## (0001) face of hexagonal-phase La2O3 after hydroxylation, with OH at an areal density of 10.0 nm⁻², surface O atom (bonded to H and 2 La, and to Al of the adsorbate; donating an H bond to O; 0.2 Å above the adsorbate-free surface's top heavy atom) beside the adsorbed product of the step O-H* + AlMe2Cl → O-AlMeCl* + CH4, θ = 0.83 nm⁻²
r2SCAN ΔSCF on r2SCAN+rVV10 geometries results
remark: its lab check passed, but had no case like this; one of several forms of this termination; the surface is metastable, as it has a lower form; the substrate's O line converged slowly; the product may have lower forms; a little less sure, as it converged slowly
O 1s CLS relative to the substrate component: 3.13 eV
final-state component of the O 1s CLS (referenced to the substrate line): 1.53 eV